Computed values

Crystal  Symmetry  Case  Method  Remark  Result
reaction Cu(Cp)* + H* → Cu* + CpH* on Cu(111)  -  -  harmonic transition-state theory on optB88-vdW//rev-vdW-DF2  the same calculation in rev-vdW-DF2 missed its lab check on barriers; only an estimate, as no saddle converged  log10 of the forward rate constant in site⁻¹ s⁻¹ at 200 °C and unit coverages 0.2; log10 of the forward rate constant in site⁻¹ s⁻¹ at 300 °C and unit coverages 2.5; log10 of the forward rate constant in site⁻¹ s⁻¹ at 400 °C and unit coverages 4.1; log10 of the site-normalized backward rate constant in s⁻¹ at unit coverages, 300 °C 8.1
amorphous In-Ga-Zn-O (In:Ga:Zn = 2:1:1)  -  In atom (neighbours O at 2.14, 2.16, 2.19 and 2.20 Å; H at 1.95 Å; nearest metal Zn at 2.86 Å; 1.84 Å from the defect) with the most spin in its sphere at an O vacancy holding one H (charge 0; as H on metal; the missing O was bonded to 3 In and 1 Zn; nearest metals In at 1.8 Å, Zn at 2.1 Å, In at 2.2 Å, In at 2.4 Å and Ga at 3.3 Å)  r²SCAN  a learned potential made the glass; it may ionize in a larger cell; this form is never the stable one in HSE06  spin-up minus spin-down s-electron count in the atomic PAW sphere 0.051 electrons; α minus β p-electron population in the atom's PAW sphere 0.058 electrons; net spin of d character in the atom's projector augmented-wave sphere 0.016 electrons
amorphous In-Ga-Zn-O (In:Ga:Zn = 5:1:6)  -  Zn atom (bonded to 5 O; to 4 O without the defect; 3.39 Å from the defect) at interstitial H (charge +1; as a hydroxyl; nearest metals Zn at 2.5 Å, In at 2.6 Å, In at 2.7 Å, In at 3.1 Å and Ga at 3.2 Å)  r²SCAN  such values missed their lab check; a learned potential made the glass  ⁶⁷Zn C_Q 13.3 MHz; η (EFG) 0.85
beta-Ga2O3  C2/m  interstitial N, charge +1, spin 1, about Cs symmetry, nucleus: Ga with 4 O at 1.79 to 2.01 Å, 2.69 Å from the atom with the most spin  HSE  the isotropic part lacks core polarization  Fermi contact term for ⁶⁹Ga 25.9 MHz; ⁶⁹Ga anisotropic hyperfine parameter b (A∥ = a + 2b) 5.30 MHz
W2N (fcc metal with ordered N in half of its octahedral holes)(001) / bcc W(110) junction  -  from bottom to top, interface supercell of 3:8 surface cells, strain no more than 2.3%, close-packed rows 8° off those of the crystal before  RPBE  the same calculation in r2SCAN missed its lab check; an idealized interface; a lower structure may exist  W-on-W2N work of adhesion 4.32 J/m^2
dissociation of WOI into WO and I in the gas phase  -  -  PBE0-D3(BJ)//ωB97X-D3(BJ)  not checked against measurements; a ground state's spin is unsure  bond dissociation energy (BDE) at 0 K 3.36 eV
clean α-Al2O3(0001) surface  -  reaction SiMe3Cl → SiMe3* + Cl* (dissociative adsorption), slab model with a 1.37 nm² lateral cell  rev-vdW-DF2//r2SCAN+rVV10  r2SCAN+rVV10 missed its lab check on barriers  transition-state energy relative to the adsorbed state 1.22 eV; energy of the transition state above the separated reactants 0.22 eV; reverse barrier 1.78 eV
BCl3⁻ + AsH3 channel of dissociative attachment to BCl3(AsH3) in the gas phase  -  -  ωB97M-V//ωB97X-D3(BJ)  not checked against measurements  thermodynamic threshold (T = 0 K) -0.49 eV
normal C-C bond near the interface between SiO2 and the polar faces of 4H-SiC (model 4)  -  1.1 Å into the 4H-SiC from interface 1, the Si face, (0001), of 4H-SiC against SiO2, total charge 0, reaction: C-C + NH3 → C-NH2 + H-C  r2SCAN+rVV10  one path at one site in one model; not checked against measurements  energy of the initial state with respect to the neutral site plus free NH3 0.18 eV; transition-state energy relative to the isolated neutral site and gas-phase NH3 3.33 eV; EFS − E(site⁰) − E(NH3, gas) 1.54 eV
low-density amorphous InGaZnO4 (5.24 g/cm³)  -  In atom (neighbours O at 2.14, 2.15, 2.20, 2.20, 2.35 and 2.59 Å; nearest metal Ga at 3.00 Å; 5.25 Å from the defect) at an O vacancy (charge +1; the missing O was bonded to 2 Ga and 1 Zn; nearest metals Ga at 1.7 Å, Ga at 1.8 Å, Zn at 3.3 Å, Ga at 3.9 Å and In at 3.9 Å)  r²SCAN  not checked against measurements; a learned potential made the glass; this method's Ga and In couplings were 30 to 70% too small in two measured radicals; the isotropic part lacks core polarization; this form is never the stable one in HSE06  Fermi contact term for ¹¹⁵In 43.0 MHz; ¹¹⁵In hyperfine interaction along the principal axis of weakest coupling 41.5 MHz; ¹¹⁵In hyperfine coupling tensor principal component (intermediate in magnitude) 41.7 MHz; largest-magnitude principal value of the ¹¹⁵In hyperfine tensor 45.8 MHz
bare rutile TiO2(110)  -  ordered monolayer of the thiol C18H38S (R-SH → RS* + H*, R = octadecyl, H* on a surface anion), packing density 3.49 molecules/nm², 2 per supercell  rev-vdW-DF2  this kind of calculation missed its lab check; sensitive to the slab's thickness; such tilts were far too large; protons moved, so the layer isn't quite the equation's product  avg. tail tilt vs. surface normal 54.5 °
antipolar orthorhombic (Pbca) Hf0.5Zr0.5O2 with Ga on 6.25% of the cation sites and compensating vacancies on 1.56% of the O sites  -  clamped to the polar phase's (111) plane at +3% biaxial strain, in its own lowest orientation, one quasi-random Hf15Zr15Ga2O63 cell  r²SCAN  not checked against measurements  pseudocubic lattice parameter, shortest axis 5.092 Å; intermediate-length cell edge in the pseudocubic setting 5.138 Å; largest of the three pseudocubic cell lengths 5.288 Å
Sn at the Mo(110)/α-Al2O3(0001) coincidence interface with Al-terminated α-Al2O3  -  lowest-energy site, one solute atom per 0.77 nm², 11:4 surface unit cell match, twist angle 7.1°, Al2O3 strain 2.4% and -3.9%  r²SCAN  an idealized interface, with no sites tried inside the Al2O3  distance between the tin solute and its closest molybdenum neighbor 2.80 Å; distance between the tin solute and its closest aluminum neighbor 3.00 Å; distance between the tin solute and its closest oxygen neighbor 3.48 Å; net Bader charge of the Sn solute -0.33 e; site volume of the Sn solute from Voronoi tessellation 19.5 Å3
the gas-phase dissociative electron attachment e⁻ + Mo(PF3)2 → Mo(PF3)⁻ + PF3  -  -  ωB97M-V//ωB97X-D3(BJ)  not checked against measurements; a ground state's spin is unsure; spin-contaminated  thermodynamic threshold (T = 0 K) 0.46 eV
rutile TiO2 with 2 Al for Ti and 1 O vacancy in 16 formula units  -  lowest arrangement found, (101) film strained 50% of the way to the lattice of RuO2, space group P1, the ideal rutile cell's axes, single domain at 0 K and fixed strain  r2SCAN+rVV10 with PBEsol's Born charges and ε∞  this method missed its lab check; the rutile cell can't hold a distortion that may lower it; for one orientation of the dopants; the cell is polar, so this may be a frozen ferroelectric's response; r2SCAN+rVV10 missed a lab check of how strain shifts anatase's soft mode; undoped rutile TiO2 comes out much too soft  change in out-of-plane polarization from 0 to 1 MV/cm, for the softer sign of the field 16.71 μC/cm2; stored energy density at an out-of-plane field of 1 MV/cm in the softer direction 6.34 J/cm³
CH3C/β-Mo2N(001) (mixed Mo/N termination)  -  -  r2SCAN+rVV10//rev-vdW-DF2  the same calculation in rev-vdW-DF2 missed its lab check  energy of formation from CH4(g) and H2(g) 1.09 eV